TPSS run on LaIrGe3 (I4mm, No. 107), neutral Vac_La center, 25-atom cell finished: density of states N(E) averaged over approximately EF ± 0.4 eV = 0.345 states/eV per atom
PET-MAD-S 1.6 (machine-learned potential) run on fluorite-type NiSi2, Sb_Si center, 1 in 16 finished: ΔE_sub = 2.3 eV
GGA-PBE run on Ge2N2O (Cmc21, No. 36), (0 1 0) surface, 11.6 Å film finished: CBM depth below vacuum = 4.6 eV
GGA-PBEsol run on KSbS2 (C2/c, No. 15) finished: cell volume per atom = 29 A^3/atom